compound, space group, system, theory, remark, result
La6As2SeS3, No. 12, "neutral S vacancy defect (site 1 of 2), calculated in a cell of 36 atoms", DFT (PBEsol), -, DOS near EF (about ±0.4 eV) 0.514 states/eV per atom
IrB, No. 194, -, TASK, -, DOS near EF (about ±0.4 eV) 0.126 states/eV per atom
Nb5C4N, No. 166, -, r2SCAN+D3(BJ), -, DOS near EF (about ±0.4 eV) 0.374 states/eV per atom
Ti2SnS6, No. 162, "Bi incorporated on the Ti sublattice, sublattice concentration 1/6", r2SCAN+D3(BJ), -, DOS near EF (about ±0.4 eV) 0.178 states/eV per atom
HfRhNiSn, No. 216, "neutral Rh-on-Hf antisite defect, calculated in a cell of 32 atoms", hybrid DFT (HSE06), -, DOS near EF (about ±0.4 eV) 0.469 states/eV per atom
V4AlS8, No. 216, "O incorporated on the S sublattice (3-fold site), dopant: O, 12.5%", DFT (LDA), -, DOS near EF (about ±0.4 eV) 0.704 states/eV per atom; spin polarization ratio near the Fermi energy 4.04 %; cell spin magnetic moment 0.981 μ_B; largest atomic spin magnetic moment 0.322 μ_B
Sn2Pt2S3Se5, No. 156, -, rVV10, -, DOS near EF (about ±0.4 eV) 0.176 states/eV per atom
NiAs-type TiS, -, -, DFT (PBEsol), -, DOS near EF (about ±0.4 eV) 0.549 states/eV per atom
ScNiAl4, No. 11, -, DFT (PBEsol), -, DOS near EF (about ±0.4 eV) 0.331 states/eV per atom
IrPt2Ni3Al6, No. 99, -, DFT (LDA), doubtful: a reported test of magnetic order or of stability may not show what is said of it, DOS near EF (about ±0.4 eV) 0.390 states/eV per atom
TaMoN, No. 129, -, TASK, -, DOS near EF (about ±0.4 eV) 0.245 states/eV per atom
WAl12, No. 204, "Pb incorporated on the W sublattice, sublattice concentration 1/4", DFT (PBEsol), -, DOS near EF (about ±0.4 eV) 0.318 states/eV per atom
Mg2La2Sb2O, No. 139, -, DFT (r2SCAN), -, DOS near EF (about ±0.4 eV) 0.439 states/eV per atom
Mg6ZnIn2, P-62m, "neutral In-on-Mg antisite (13-fold site), 27-atom cell", r2SCAN+D3(BJ), -, DOS near EF (about ±0.4 eV) 0.363 states/eV per atom
SnPtSe4, No. 164, "neutral Pt vacancy defect, calculated in a cell of 48 atoms", rVV10, -, DOS near EF (about ±0.4 eV) 0.268 states/eV per atom
Y5Ge3O, No. 193, "N incorporated on the O sublattice, sublattice concentration 1/4", WC, -, DOS near EF (about ±0.4 eV) 0.366 states/eV per atom